NaO (disodium peroxide) (No. 123); AM05; density of states within about 0.4 eV of the Fermi level 0.631 states/eV per atom; energy relative to the P-62m structure 430.5 meV/atom
Bi4O4Cl3Br (Amm2), +3% biaxial strain in the (001) plane; vdW-DF2; calculated smallest direct gap 2.345 eV
Ag2FCl (P4/mmm); PBEsol; elastic constant C11 67.87 GPa; elastic constant C12 63.85 GPa; elastic constant C13 49.69 GPa; elastic constant C33 120.6 GPa; elastic constant C44 -0.61 GPa
TaSiC<sub>2</sub> (No. 186); PBEsol; volume 12.2 Å³/atom
TiTaO<sub>4</sub> (No. 65), uniaxial [010] strain of -3%, laterally clamped; CHGNet 0.3.0 (machine-learned potential); energy relative to the unstrained cell 9.271 meV/atom; uniaxial stress, positive in tension -8.832 GPa
Pb<sub>2</sub>HfTiO<sub>6</sub> (No. 107), 2.5 GPa; PBEsol; calculated smallest direct gap 2.618 eV
Ga<sub>3</sub>PSb<sub>2</sub> (No. 44), -3.6% biaxial strain parallel to (010); r²SCAN; lattice constant a 4.027 Å; lattice constant b 12.79 Å; lattice constant c 5.680 Å; density 5.490 g/cm³; mean distance to the nearest neighbour 2.424 Å; shortest distance from Ga to its first shell of neighbours 2.345 Å
MoW<sub>3</sub> (No. 225); PBEsol; volume 15.6 Å³/atom
La2GaAlO6 (P4/mmm), at 2.5 GPa; PBEsol; volume 11.0 Å³/atom
In<sub>4</sub>SnSiO<sub>10</sub> (No. 38); LDA; mean electron mass 0.23 m_e
ScB<sub>5</sub>P<sub>6</sub> (No. 189); GFN1-xTB (tight binding) (remark: without LO-TO splitting); top optical phonon 878 cm-1
C (carbon), freestanding sheet, uniaxial strain ε<sub>xx</sub> = +3%, x ∥ shortest lattice vector; LCBOP (force field); energy relative to the unstrained cell 21.48 meV/atom; uniaxial stress, positive in tension 8.501 N/m